Simulation summary

DSH gives tetragonal Ge2O7Y2 a computed band gap of 7.53 eV.
HSE06+D3 predicts that AlGaSe2 (P-6m2) (with the lattice vectors of GaAlTe2) has a computed band gap of 0.91 eV.
GLLB-SC predicts that C4H4GaI3N2 (P-1) ((001)-plane biaxial strain: +0.8%) has a computed band gap of 3.77 eV.
PBE0 gives Cd5OTe4 (I-4m2) a computed band gap of 1.78 eV.
PBEsol gives Sn4SSe2Te (R3m) (on the lattice of Ge4SSe2Te) (remark: doubtful: it relaxed to a cell whose proportions differ from the given one's by over 8%) a computed band gap of 0.00 eV.
HSE06 gives Co2MnSn (Fm-3m) (+2% uniaxial strain parallel to [110]) a computed band gap of 0.00 eV.
HSE12s predicts that Au2InSc3 (P4/mmm) has a computed band gap of 0.00 eV.
r2SCAN+SOC predicts that PdSnTa6 (P3) has a computed band gap of 0.00 eV.